BSiAsN4 (R3) by DFT-r2SCAN (remark: doubtful) → mean electron effective mass 0.68 m_e
magnesium molybdenum chloride (MgMoCl6) (R-3) by DFT-r2SCAN → lowest optical phonon at the zone centre (negative if imaginary) 102.0 cm⁻¹
YHBr2 (P63/mmc) by B3PW91 → theoretical smallest direct gap 5.031 eV
TiPtSi (P-62m) by PET-OMat-S (machine-learned potential) → volume 15.0 Å³/atom